First-principles data

hydroxyl-terminated monoclinic HfO2(-111) (2.3 terminal + 2.3 bridging OH per nm²), ordered monolayer of the silanetriol C8H20O3Si (O-H* + R-Si(OH)3 → O-Si(OH)2R* + H2O, R = octyl) / rev-vdW-DF2 (remark: not checked against measurements; the silanes aren't cross-linked; a small difference, which magnifies errors; at one density or more, protons moved, so the layer isn't quite the equation's product; at one density or more, includes a rearrangement of the surface) / reaction energy per additional molecule as coverage goes from 2.29 to 4.58 nm⁻² (negative if favourable): -1.1 eV